Relaxed structures from a DFT study of these cases:
- C on O's site with added H near the interface of amorphous Al2O3 on β-Ga2O3(-201)
- C on O's site near the interface of amorphous Al2O3 on β-Ga2O3(-201)

They can include metastable forms and reference structures, such as a clean host or a free molecule. Learned potentials proposed many of the starting structures, and made any amorphous part.

A periodic cell (Al48CGa60HO161, charge +3), relaxed in r2SCAN:
271
Lattice="10.5862 0 0 0.3246 10.5813 0 0 0 25.3893" pbc="T T T"
Al 0.466 9.933 0.029
Ga 5.971 8.678 0.13
Ga 3.684 6.65 0.209
Ga 7.829 0.138 0.418
Ga 9.887 2.249 0.354
Ga 1.695 4.229 0.441
O 3.38 4.851 0.827
O 5.449 6.936 0.787
O 7.603 9.073 1.048
O 0.99 2.67 1.098
O 0.405 5.511 1.079
O 4.766 9.942 1.101
O 9.591 0.464 1.187
O 3.885 1.906 1.232
O 6.214 4.012 1.152
O 8.394 6.129 1.162
O 6.654 1.424 1.265
O 2.616 7.677 1.281
O 10.487 8.48 1.311
O 1.851 10.42 1.313
O 8.829 3.373 1.423
Ga 6.461 5.873 2.006
Ga 4.344 3.749 2.073
Ga 3.22 9.261 2.145
Ga 2.084 1.587 2.224
Ga 1.044 7.165 2.223
Ga 8.694 8.009 2.177
Ga 5.075 0.776 2.396
Ga 7.273 2.887 2.464
Ga 9.39 4.933 2.465
Ga 10.845 10.094 2.624
O 4.951 5.288 3.134
O 2.779 3.188 3.176
O 7.131 7.338 3.163
O 3.325 0.368 3.287
O 5.509 2.511 3.322
O 9.899 6.694 3.261
O 7.673 4.621 3.353
O 2.067 6.026 3.446
O 4.284 8.181 3.428
O 1.495 8.806 3.389
O 0.636 1.055 3.497
O 9.267 9.423 3.47
O 6.441 10.247 3.522
O 8.312 1.766 3.617
O 10.52 3.931 3.589
Ga 3.789 6.48 3.929
Ga 5.993 8.516 3.994
Ga 7.792 0.088 4.118
Ga 10.011 2.255 4.111
Ga 1.669 4.34 4.055
Ga 3.213 0.487 5.128
Ga 9.764 6.831 5.114
Ga 5.371 2.632 5.158
Ga 7.557 4.748 5.182
Ga 1.401 8.905 5.21
O 4.895 0.956 5.737
O 7.052 3.077 5.776
O 9.248 5.178 5.767
O 0.829 7.267 5.785
O 3.062 9.415 5.757
O 1.498 4.463 5.937
O 6.412 5.931 5.95
O 3.665 6.587 5.865
O 5.881 8.685 5.9
O 7.685 0.229 5.981
O 2.089 1.687 5.954
O 9.878 2.362 5.981
O 4.234 3.809 5.962
O 8.625 7.993 5.974
O 10.814 10.108 5.968
Ga 0.543 1.088 6.898
Ga 8.1 1.993 6.94
Ga 4.854 5.361 6.919
Ga 1.909 6.198 6.935
Ga 7.054 7.444 6.942
Ga 4.096 8.321 6.914
Ga 9.244 9.538 6.915
Ga 6.249 10.448 6.937
Ga 2.687 3.221 6.956
Ga 10.301 4.104 6.967
O 9.343 0.725 7.91
O 0.927 2.874 7.981
O 3.114 4.999 7.982
O 0.355 5.632 8.016
O 5.278 7.1 7.97
O 2.522 7.745 7.974
O 7.486 9.211 7.986
O 4.707 9.856 7.956
O 6.583 1.393 8.055
O 8.758 3.466 8.076
O 1.523 0.05 8.232
O 3.704 2.163 8.244
O 5.896 4.311 8.229
O 8.08 6.383 8.246
O 10.189 8.592 8.346
Ga 5.399 2.628 8.717
Ga 1.375 8.934 8.745
Ga 3.241 0.457 8.771
Ga 7.599 4.702 8.786
Ga 9.785 6.837 8.755
Ga 9.367 1.011 9.651
Ga 0.828 3.073 9.814
Ga 2.992 5.151 9.825
Ga 5.166 7.2 9.815
Ga 7.24 9.354 9.783
O 0.366 1.381 10.414
O 2.503 3.482 10.418
O 4.681 5.541 10.437
O 6.866 7.667 10.379
O 5.855 10.349 10.426
O 3.072 0.591 10.648
O 5.331 2.715 10.646
O 10.238 4.243 10.61
O 1.816 6.316 10.646
O 9.688 7.029 10.645
O 1.216 9.07 10.638
O 7.485 4.802 10.694
O 3.971 8.313 10.664
O 8.658 10.336 10.705
O 8.271 2.05 10.774
Ga 6.044 1.191 11.458
Ga 1.367 0.263 11.621
C 7.931 0.884 11.618
Ga 3.459 2.397 11.65
Ga 7.902 6.617 11.589
Ga 8.772 3.727 11.744
Ga 5.701 4.525 11.715
Ga 0.293 5.74 11.65
Ga 2.42 7.804 11.673
Ga 4.544 9.788 11.71
Ga 10.204 8.666 11.772
O 8.541 8.222 12.539
O 4.643 1.073 12.701
O 1.986 1.78 12.675
O 4.159 3.894 12.668
O 9.155 5.463 12.705
O 6.317 6.085 12.652
O 2.866 9.541 12.692
O 10.75 10.255 12.655
O 9.751 2.621 12.91
O 1.307 4.666 12.853
O 0.709 7.516 12.852
O 5.803 8.83 12.917
H 6.853 2.517 12.999
O 7.063 3.462 12.984
O 3.409 6.789 12.96
Ga 9.152 0.889 13.218
Ga 0.851 2.994 13.424
Ga 5.078 7.225 13.446
Ga 2.976 5.083 13.469
Ga 7.426 8.486 13.897
Al 4.681 1.192 14.526
Al 9.181 5.607 14.505
Al 2.778 9.759 14.457
Al 0.571 7.7 14.695
O 6.36 1.688 14.762
O 4.43 10.149 14.919
Al 7.062 3.35 15.027
O 7.883 6.799 14.963
O 1.312 0.35 15.112
O 9.003 0.911 15.062
O 8.734 4.028 15.085
O 10.769 6.04 15.137
O 2.153 8.307 15.226
O 0.831 3.016 15.255
O 5.71 4.531 15.277
O 2.921 5.092 15.274
O 5.331 7.425 15.309
O 3.599 2.345 15.369
O 9.948 8.826 15.448
O 7.274 9.517 15.355
Al 6.429 6.125 15.871
Al 1.938 1.796 16.002
Al 10.592 10.477 16.032
Al 7.26 0.722 16.075
Al 4.091 3.956 16.138
Al 9.768 2.943 16.209
Al 5.503 9.12 16.22
Al 1.402 5.224 16.475
O 7.724 2.539 16.695
Al 8.483 8.606 16.725
O 5.546 0.27 16.958
O 10.572 1.472 17.078
Al 2.311 8.403 17.059
O 10.537 4.269 17.235
O 7.032 5.362 17.309
O 3.928 9.138 17.289
O 8.605 10.382 17.324
O 2.681 4.225 17.435
O 1.478 6.851 17.353
O 6.736 8.199 17.403
O 1.011 9.6 17.406
O 2.539 1.133 17.564
O 5.121 3.616 17.709
O 9.295 7.293 17.719
Al 4.045 0.242 17.924
Al 6.955 3.48 18.09
Al 0.97 0.552 18.299
Al 8.252 5.99 18.381
Al 0.338 7.434 18.75
Al 3.808 4.17 18.764
O 8.464 4.252 18.926
Al 7.753 0.512 18.959
Al 10.226 4.126 18.96
O 6.667 1.942 19.1
Al 6.584 8.261 19.194
O 10.654 5.779 19.58
O 2.088 7.948 19.581
O 4.398 0.483 19.653
O 4.155 5.615 19.679
O 7.477 6.795 19.739
O 4.887 8.368 19.737
O 0.48 2.87 19.84
O 7.529 9.61 19.781
O 1.162 0.203 19.947
O 9.155 0.701 19.919
O 10.295 8.616 19.931
O 3.491 2.954 19.995
Al 3.573 7.216 20.166
Al 5.239 2.104 20.265
Al 1.949 3.067 20.83
Al 4.416 9.763 20.809
Al 10.536 1.282 20.948
O 5.827 3.748 20.929
Al 1.232 9.147 20.857
Al 9.07 9.587 20.938
Al 5.021 5.319 21.347
Al 0.314 5.823 21.341
Al 7.981 6.489 21.428
O 1.658 4.66 21.665
O 9.233 5.225 21.841
O 4.069 6.872 21.832
O 2.913 9.439 21.756
O 5.437 1.488 21.946
O 8.658 8.02 21.949
O 10.614 10.239 21.94
O 1.57 1.823 21.96
O 0.92 7.33 21.993
O 6.393 6.255 22.082
O 5.541 9.336 22.092
O 9.503 2.21 22.247
O 8.156 10.552 22.329
O 4.284 4.391 22.739
Al 6.171 0.079 22.758
Al 5.615 3.141 22.755
Al 5.477 7.658 22.845
Al 8.895 3.729 22.915
Al 9.26 0.655 23.244
Al 2.651 4.756 23.171
O 7.194 3.706 23.483
Al 3.106 9.412 23.561
Al 1.74 1.718 23.689
Al 0.992 7.372 23.734
Al 8.63 8.278 23.705
O 6.918 7.963 24
O 3.061 0.532 24.094
O 2.062 3.405 24.152
O 2.202 6.13 24.215
O 9.879 7.032 24.24
O 4.27 8.167 24.199
O 1.529 8.954 24.261
O 0.239 1.026 24.369
O 5.273 2.416 24.394
O 9.76 4.139 24.42
O 9.413 9.724 24.414
O 6.21 10.502 24.509
O 8.263 1.672 24.68
Al 4.492 0.974 25.135
Al 6.82 2.879 25.136
Al 9.592 5.653 25.299

A periodic cell (Al48CGa60HO161, charge +4, net moment 1 μB), relaxed in r2SCAN:
271
Lattice="10.5862 0 0 0.3246 10.5813 0 0 0 25.3893" pbc="T T T"
Al 0.454 9.929 0.032
Ga 5.965 8.676 0.133
Ga 3.675 6.661 0.22
Ga 9.873 2.252 0.348
Ga 7.818 0.141 0.425
Ga 1.686 4.229 0.448
O 3.37 4.862 0.817
O 5.439 6.948 0.798
O 7.6 9.072 1.041
O 0.978 2.666 1.088
O 6.199 4.021 1.149
O 0.393 5.506 1.078
O 4.759 9.954 1.104
O 9.581 0.466 1.176
O 3.874 1.916 1.234
O 8.387 6.135 1.16
O 6.648 1.435 1.256
O 2.604 7.692 1.287
O 10.481 8.49 1.311
O 1.838 10.429 1.314
O 8.811 3.386 1.403
Ga 6.456 5.883 2.013
Ga 4.337 3.764 2.071
Ga 2.073 1.601 2.227
Ga 1.033 7.184 2.237
Ga 8.688 8.019 2.184
Ga 3.209 9.278 2.155
Ga 5.064 0.795 2.407
Ga 7.266 2.901 2.464
Ga 9.383 4.945 2.469
Ga 10.838 10.112 2.627
O 4.937 5.307 3.133
O 2.761 3.21 3.17
O 7.123 7.358 3.17
O 3.311 0.389 3.29
O 5.501 2.53 3.318
O 7.662 4.641 3.345
O 9.89 6.714 3.264
O 4.273 8.207 3.437
O 1.485 8.834 3.412
O 0.625 1.07 3.506
O 2.054 6.046 3.451
O 9.261 9.442 3.474
O 6.441 10.271 3.524
O 8.309 1.783 3.614
O 10.503 3.939 3.595
Ga 3.778 6.503 3.93
Ga 5.984 8.542 3.994
Ga 7.791 0.108 4.133
Ga 10.002 2.265 4.139
Ga 1.651 4.361 4.056
Ga 3.182 0.541 5.127
Ga 9.748 6.889 5.119
Ga 5.36 2.675 5.154
Ga 7.547 4.788 5.174
Ga 1.384 8.965 5.236
O 4.868 1 5.732
O 7.042 3.119 5.767
O 9.234 5.231 5.765
O 0.813 7.32 5.795
O 3.048 9.476 5.795
O 4.212 3.859 5.933
O 1.469 4.503 5.94
O 6.403 5.984 5.931
O 3.652 6.636 5.865
O 5.87 8.742 5.905
O 7.687 0.275 5.994
O 2.053 1.728 5.963
O 9.851 2.385 6.01
O 8.619 8.06 5.987
O 10.804 10.163 6.034
Ga 2.666 3.273 6.936
Ga 4.838 5.41 6.893
Ga 1.892 6.249 6.938
Ga 7.046 7.494 6.926
Ga 4.094 8.371 6.925
Ga 6.244 10.51 6.918
Ga 0.517 1.147 6.962
Ga 8.085 2.043 6.961
Ga 10.279 4.157 6.974
Ga 9.232 9.597 6.969
O 9.279 0.772 8.034
O 6.544 1.459 8.022
O 0.896 2.903 7.994
O 3.096 5.041 7.967
O 0.342 5.676 8.031
O 5.283 7.157 7.96
O 2.518 7.795 7.98
O 7.475 9.282 8.004
O 4.747 9.901 8.019
O 8.731 3.549 8.059
O 3.677 2.222 8.211
O 5.868 4.379 8.199
O 1.507 0.111 8.287
O 8.061 6.472 8.25
O 10.181 8.631 8.381
Ga 3.238 0.52 8.735
Ga 5.37 2.694 8.687
Ga 7.566 4.785 8.748
Ga 9.772 6.88 8.774
Ga 1.367 8.979 8.758
Ga 9.167 1.122 9.787
Ga 0.792 3.061 9.824
Ga 2.968 5.185 9.804
Ga 5.163 7.288 9.798
Ga 7.148 9.441 9.768
O 2.457 3.523 10.416
O 4.638 5.654 10.429
O 6.844 7.777 10.444
O 0.227 1.418 10.511
O 5.788 0.102 10.602
O 3.097 0.676 10.622
O 5.22 2.881 10.58
O 10.211 4.236 10.637
O 7.456 4.946 10.644
O 4.015 8.485 10.591
O 7.979 2.197 10.662
O 1.831 6.355 10.666
O 9.69 7.031 10.68
O 1.237 9.084 10.656
O 8.7 10.175 10.896
Ga 6.323 1.713 11.548
Ga 1.39 0.269 11.586
Ga 3.485 2.468 11.627
Ga 8.649 3.742 11.622
Ga 7.901 6.655 11.642
Ga 2.528 7.857 11.638
Ga 4.61 10.009 11.64
Ga 5.658 4.617 11.659
Ga 0.302 5.729 11.661
Ga 10.264 8.585 11.817
C 7.964 0.031 12.102
O 1.992 1.801 12.648
O 4.769 1.209 12.687
O 6.905 3.295 12.704
O 4.144 3.971 12.665
O 9.133 5.42 12.742
O 6.358 6.087 12.691
O 8.617 8.108 12.72
O 2.913 9.609 12.661
O 10.834 10.214 12.691
O 5.686 8.915 12.806
O 1.318 4.678 12.869
O 3.494 6.846 12.942
O 0.773 7.461 12.861
O 9.675 2.676 12.97
Ga 9.34 0.878 13.314
Ga 0.889 3.01 13.426
Ga 7.373 9.283 13.377
Ga 2.988 5.165 13.469
Ga 5.18 7.272 13.467
H 9.051 3.357 14.068
Al 2.814 9.723 14.435
Al 4.684 1.204 14.498
Al 6.785 3.397 14.494
Al 9.157 5.615 14.54
Al 0.639 7.609 14.678
O 6.354 1.717 14.874
O 8.59 3.86 14.868
O 4.472 10.157 14.914
O 9.095 0.921 15.124
O 0.197 5.947 15.136
O 1.322 0.242 15.156
O 5.675 4.558 15.226
O 2.228 8.23 15.184
O 7.294 9.53 15.19
O 3.569 2.314 15.344
O 0.751 2.89 15.253
O 2.89 5.043 15.272
O 8.018 6.7 15.308
O 5.349 7.397 15.302
O 10.029 8.727 15.416
Al 1.926 1.704 16.006
Al 6.443 6.125 15.967
Al 7.344 0.687 16.074
Al 4.074 3.905 16.125
Al 5.579 9.073 16.146
Al 10.555 10.326 16.159
Al 9.743 2.692 16.351
Al 8.499 8.287 16.448
Al 1.393 5.137 16.472
O 7.995 2.337 16.939
O 5.686 0.156 17.023
Al 2.4 8.301 16.993
O 0.101 1.327 17.15
O 10.498 4.158 17.22
O 3.997 9.068 17.249
O 8.723 10.207 17.226
O 1.538 6.77 17.333
O 6.765 8.073 17.312
O 2.675 4.139 17.429
O 7.01 5.233 17.367
O 2.635 1.033 17.544
O 1.072 9.436 17.468
O 5.13 3.508 17.673
O 9.342 7.192 17.709
Al 4.139 0.152 17.914
Al 7.013 3.401 18.085
Al 1.125 0.411 18.296
Al 8.263 5.92 18.387
Al 3.832 4.091 18.744
Al 0.374 7.409 18.679
Al 7.739 0.414 18.806
Al 10.238 4.097 18.971
O 8.486 4.218 18.993
O 6.689 1.864 19.135
Al 6.599 8.207 19.117
O 4.158 5.556 19.65
O 10.689 5.764 19.567
O 2.062 7.896 19.619
O 4.412 0.424 19.652
O 7.491 6.77 19.721
O 4.899 8.315 19.7
O 7.533 9.563 19.722
O 9.142 0.634 19.888
O 0.484 2.848 19.872
O 10.259 8.634 19.914
O 1.135 0.159 19.964
O 3.494 2.902 19.997
Al 3.578 7.159 20.134
Al 5.244 2.049 20.274
Al 1.964 3.063 20.845
Al 4.433 9.699 20.799
O 5.827 3.702 20.923
Al 1.241 9.101 20.912
Al 10.583 1.268 20.97
Al 8.994 9.559 20.973
Al 5.024 5.278 21.329
Al 0.323 5.808 21.329
Al 7.973 6.46 21.413
O 1.667 4.659 21.67
O 9.241 5.216 21.831
O 4.068 6.839 21.806
O 2.92 9.42 21.761
O 8.642 8.002 21.947
O 10.586 10.222 21.927
O 5.407 1.455 21.96
O 1.568 1.81 21.971
O 0.874 7.358 21.973
O 6.39 6.221 22.07
O 5.558 9.291 22.079
O 9.477 2.183 22.202
O 8.131 10.556 22.302
O 4.28 4.366 22.726
Al 6.145 0.054 22.763
Al 5.606 3.112 22.757
Al 5.471 7.621 22.841
Al 8.882 3.717 22.899
Al 9.241 0.638 23.249
Al 2.657 4.752 23.181
O 7.186 3.689 23.473
Al 3.104 9.403 23.572
Al 1.741 1.712 23.707
Al 0.975 7.369 23.732
Al 8.619 8.243 23.724
O 6.908 7.934 24
O 3.055 0.522 24.103
O 2.06 3.402 24.155
O 2.188 6.136 24.194
O 9.87 7.007 24.234
O 4.261 8.148 24.19
O 1.515 8.952 24.251
O 0.224 1.021 24.352
O 5.269 2.4 24.397
O 9.754 4.117 24.402
O 9.398 9.708 24.398
O 6.198 10.48 24.51
O 8.254 1.657 24.661
Al 6.81 2.876 25.142
Al 4.486 0.964 25.151
Al 9.58 5.628 25.3

A periodic cell (Al48CGa60HO161, charge +4, net moment 1 μB), relaxed in r2SCAN:
271
Lattice="10.5862 0 0 0.3246 10.5813 0 0 0 25.3893" pbc="T T T"
Al 0.489 9.902 0.006
Ga 3.699 6.614 0.244
Ga 5.977 8.653 0.153
Ga 9.905 2.215 0.314
Ga 7.833 0.124 0.393
Ga 1.719 4.198 0.41
O 3.395 4.822 0.811
O 5.46 6.91 0.785
O 1.003 2.631 1.03
O 7.645 9.039 1
O 9.607 0.444 1.13
O 0.442 5.473 1.064
O 8.416 6.085 1.125
O 4.79 9.937 1.084
O 6.68 1.414 1.245
O 3.898 1.891 1.221
O 6.181 4.014 1.191
O 2.61 7.674 1.249
O 8.704 3.347 1.253
O 10.494 8.469 1.28
O 1.862 10.406 1.277
Ga 6.436 5.844 2.03
Ga 4.34 3.732 2.081
Ga 3.211 9.253 2.143
Ga 2.082 1.572 2.201
Ga 1.039 7.161 2.211
Ga 8.699 7.995 2.176
Ga 5.059 0.763 2.414
Ga 7.247 2.864 2.496
Ga 9.347 4.933 2.453
Ga 10.839 10.086 2.596
O 2.748 3.182 3.139
O 4.923 5.28 3.146
O 7.12 7.327 3.135
O 9.879 6.693 3.23
O 3.307 0.357 3.27
O 5.491 2.486 3.325
O 7.662 4.599 3.338
O 2.049 6.016 3.404
O 4.275 8.166 3.39
O 1.484 8.81 3.371
O 9.26 9.424 3.438
O 0.626 1.048 3.457
O 10.488 3.887 3.493
O 6.449 10.225 3.487
O 8.324 1.74 3.572
Ga 3.757 6.479 3.926
Ga 1.625 4.337 4.01
Ga 5.975 8.505 3.984
Ga 7.785 0.076 4.125
Ga 10.007 2.23 4.121
Ga 3.147 0.512 5.116
Ga 9.707 6.876 5.089
Ga 5.329 2.634 5.169
Ga 7.516 4.757 5.181
Ga 1.331 8.954 5.199
O 4.836 0.955 5.716
O 7.018 3.079 5.745
O 9.216 5.205 5.705
O 0.786 7.293 5.727
O 3.004 9.437 5.74
O 3.607 6.607 5.835
O 2.014 1.707 5.925
O 4.179 3.829 5.919
O 1.435 4.48 5.878
O 6.358 5.951 5.911
O 8.556 8.039 5.92
O 5.811 8.703 5.869
O 10.738 10.163 5.94
O 7.629 0.255 5.97
O 9.821 2.385 5.964
Ga 0.454 1.128 6.927
Ga 2.618 3.249 6.909
Ga 10.24 4.133 6.931
Ga 4.791 5.385 6.883
Ga 1.848 6.23 6.886
Ga 6.994 7.478 6.909
Ga 4.041 8.349 6.89
Ga 9.178 9.581 6.926
Ga 6.197 10.467 6.936
Ga 8.051 2.012 6.968
O 0.864 2.899 7.94
O 3.034 5.018 7.924
O 5.208 7.123 7.925
O 9.255 0.768 7.958
O 6.493 1.433 8.02
O 8.681 3.545 8.007
O 0.31 5.644 7.974
O 2.478 7.764 7.957
O 7.4 9.211 7.95
O 4.665 9.873 7.975
O 1.465 0.078 8.191
O 3.634 2.209 8.206
O 5.809 4.351 8.206
O 8.005 6.413 8.207
O 10.185 8.544 8.209
Ga 3.172 0.499 8.706
Ga 5.324 2.667 8.698
Ga 9.72 6.841 8.697
Ga 1.314 8.967 8.701
Ga 7.513 4.739 8.75
Ga 2.831 5.193 9.748
Ga 9.119 0.911 9.781
Ga 0.704 3.062 9.768
Ga 5.036 7.289 9.754
Ga 7.277 9.3 9.785
O 0.195 1.406 10.383
O 2.375 3.528 10.398
O 4.502 5.643 10.384
O 6.734 7.652 10.376
O 8.893 9.864 10.432
O 10.107 4.264 10.525
O 3.028 0.652 10.572
O 5.232 2.817 10.639
O 1.715 6.378 10.617
O 9.559 7.011 10.577
O 3.923 8.45 10.637
O 1.143 9.153 10.587
O 6.098 10.48 10.594
O 7.96 2.062 10.669
O 7.325 4.808 10.679
Ga 6.319 1.442 11.416
Ga 1.234 0.324 11.562
Ga 3.408 2.409 11.568
Ga 8.639 3.647 11.571
Ga 5.502 4.615 11.59
Ga 10.725 5.791 11.555
Ga 7.781 6.604 11.567
Ga 2.323 7.922 11.596
Ga 9.992 8.789 11.576
Ga 4.546 9.966 11.633
O 4.553 1.148 12.605
O 1.904 1.821 12.609
O 8.458 8.164 12.551
O 2.758 9.646 12.618
O 10.489 10.376 12.596
O 4.037 3.975 12.672
O 8.988 5.455 12.66
O 6.19 6.039 12.675
O 0.584 7.636 12.715
O 9.669 2.66 12.809
O 1.115 4.732 12.799
O 3.296 6.892 12.926
O 5.686 8.879 12.896
O 7.097 3.147 13.08
Ga 8.992 1.018 13.282
C 7.045 1.84 13.347
Ga 2.786 5.192 13.304
Ga 0.767 3.022 13.355
Ga 4.993 7.256 13.405
Ga 7.309 8.631 13.804
H 8.13 3.657 14.348
Al 4.545 1.273 14.38
Al 8.994 5.738 14.418
Al 2.709 9.815 14.363
Al 0.462 7.832 14.494
O 6.342 1.556 14.552
O 4.343 10.242 14.873
O 10.579 6.202 15.043
O 7.825 7 14.999
O 1.26 0.351 15.106
O 8.672 4.089 15.051
O 2.059 8.351 15.118
O 9.05 1.048 15.155
O 0.726 3.001 15.191
O 2.59 5.151 15.16
O 3.511 2.406 15.299
O 5.228 7.553 15.266
O 7.216 9.588 15.335
O 9.908 8.918 15.359
O 5.5 4.733 15.797
Al 3.813 4.104 15.877
Al 1.816 1.791 16.048
Al 10.592 10.49 16.031
Al 7.261 0.77 16.088
Al 9.648 2.793 16.112
Al 6.419 6.507 16.096
Al 5.407 9.248 16.096
Al 1.113 5.413 16.253
Al 8.504 8.554 16.567
O 7.787 2.453 16.789
Al 6.753 3.891 16.793
O 5.485 0.333 16.949
Al 2.265 8.44 16.919
O 10.625 1.5 17.041
O 7.459 5.475 17.128
O 10.492 4.32 17.152
O 3.885 9.137 17.225
O 1.482 6.865 17.282
O 6.707 8.048 17.319
O 8.604 10.312 17.269
O 0.946 9.567 17.442
O 3.109 4.143 17.46
O 2.458 1.122 17.594
O 9.377 7.375 17.699
Al 3.932 0.212 17.897
O 5.848 3.659 18.311
Al 0.746 0.549 18.434
Al 8.556 5.955 18.412
Al 0.417 7.5 18.697
Al 4.186 4.083 18.78
Al 8.024 0.372 18.944
Al 10.415 4.063 18.893
O 8.634 4.188 19.101
Al 6.703 8.164 19.154
O 9.616 0.851 19.469
O 6.87 1.62 19.548
Al 7.148 3.362 19.548
O 10.647 5.784 19.5
O 4.393 0.303 19.64
O 2.159 7.831 19.612
O 0.749 2.862 19.734
O 4.342 5.525 19.732
O 7.601 6.686 19.725
O 4.993 8.238 19.704
O 7.769 9.463 19.741
O 1.361 0.093 19.985
O 3.757 2.87 20.026
O 10.375 8.573 19.97
Al 3.657 7.095 20.148
Al 5.198 1.747 20.319
Al 2.146 3.041 20.794
Al 4.439 9.581 20.8
Al 0.127 1.223 20.945
Al 1.339 9.067 20.872
O 6.202 3.775 20.976
Al 9.133 9.348 21.061
Al 0.408 5.786 21.282
Al 5.159 5.308 21.382
Al 8.072 6.404 21.448
O 1.8 4.653 21.582
O 9.339 5.159 21.82
O 4.153 6.816 21.842
O 2.979 9.342 21.802
O 1.669 1.823 21.934
O 10.629 10.218 21.868
O 5.465 1.466 22.025
O 0.961 7.287 21.989
O 8.722 7.909 22.041
O 5.64 9.281 22.042
O 9.549 2.169 22.132
O 6.487 6.242 22.111
O 8.206 10.526 22.219
O 4.384 4.276 22.632
Al 6.24 0.017 22.761
Al 5.742 3.091 22.847
Al 9.002 3.674 22.916
Al 5.54 7.639 22.874
Al 2.761 4.735 23.133
Al 9.293 0.62 23.206
O 7.309 3.711 23.525
Al 3.151 9.393 23.607
Al 1.809 1.703 23.686
Al 1.049 7.321 23.735
Al 8.675 8.174 23.818
O 6.951 7.928 24.027
O 3.131 0.523 24.087
O 2.152 3.394 24.109
O 2.298 6.105 24.169
O 4.333 8.17 24.196
O 1.558 8.921 24.241
O 0.284 0.993 24.294
O 9.945 6.952 24.256
O 9.89 4.069 24.394
O 9.456 9.677 24.353
O 5.39 2.418 24.453
O 6.273 10.476 24.497
O 8.308 1.606 24.595
Al 4.567 0.969 25.153
Al 6.948 2.894 25.234
Al 9.639 5.569 25.303
